Calculated properties

formula & symmetry & system & functional & result \\
\hline
CaPb$_{4}$Se$_{3}$S$_{2}$ & Cm, no. 8 & - & PET-OMat-S (machine-learned potential) & VRH shear modulus G 25.89 GPa; Hill Young's modulus E$_{H}$ 66.01 GPa; maximum zone-centre vibrational frequency of the computational cell 193.2 cm^-1; mixing enthalpy with respect to I4/m CaPb$_{4}$S$_{5}$ and I4/m CaPb$_{4}$Se$_{5}$ 7.031 meV atom⁻¹; Poisson's ratio (Hill) 0.275; aggregate compressional wave velocity V$_{P}$ 3.481 km/s \\
In$_{2}$AlP$_{2}$As & I$\bar{4}$m2, no. 119 & - & SG4 & min. optical phonon freq. at Γ (imag. as negative) 51.50 cm^-1 \\
Sr2IrCuN2 & Pmmm & on the lattice of Ca2IrCuN2 & DFT-r2SCAN & electronic density of states near the Fermi level (within about 0.2 eV) 0.285 states/eV per atom \\
InGa$_{3}$Al$_{3}$N$_{7}$ & R3m, no. 160 & - & PET-OMAD-S (machine-learned potential) & VRH shear modulus G 92.42 GPa; Hill Young's modulus E$_{H}$ 236.0 GPa; elastic stiffness c11 320.9 GPa; elastic stiffness c12 112.3 GPa; elastic stiffness c13 86.38 GPa; elastic stiffness c33 375.8 GPa \\
Rb2NaGaI4 & P2/m & on the lattice of K2NaGaI4 & DFT-r2SCAN & average nearest-neighbor distance 3.330 Å; mean bond length between the Rb site and its 6 nearest neighbours 3.570 Å \\
Ta$_{2}$WMo & P4mm, no. 99 & - & DFT-HSE06 & min. optical phonon freq. at Γ (imag. as negative) 121.8 cm^-1 \\
CsKAsH & P3m1 & on the lattice of CsKPH & DFT-PBEsol & min. optical phonon freq. at Γ (imag. as negative) 57.25 cm^-1 \\
Li$_{2}$SrPbAs$_{2}$ & P$\bar{3}$m1, no. 164 & on the lattice of Li2SrPbSb2 & B1WC & strong-absorption onset (α = 10 μm⁻¹) 1.527 eV; reflectance at 589 nm 51.58 %; refractive index at 589 nm 5.388; absorption index k at 589 nm 1.923; refractive index at 193 nm 1.238; absorption index k at 193 nm 1.692 \\